Simulation summary

Task: estimate the GW (G₀W₀@r2SCAN) result for Cd2Zn3Se3Te2 [R3m] (at 1 GPa).
Answer: calculated min. direct gap 1.025 eV

Task: estimate the DFT-HSE06 result for Sc₄AlSiNO₈ [P2₁/c, no. 14].
Answer: calculated min. direct gap 5.337 eV, modulus of rigidity (Hill average) 74.83 GPa, VRH-averaged elastic modulus E 194.9 GPa, Poisson's ratio (Voigt–Reuss–Hill average) 0.302, v_L (polycrystal) 8.522 km s⁻¹ and aggregate shear-wave velocity V_S 4.535 km s⁻¹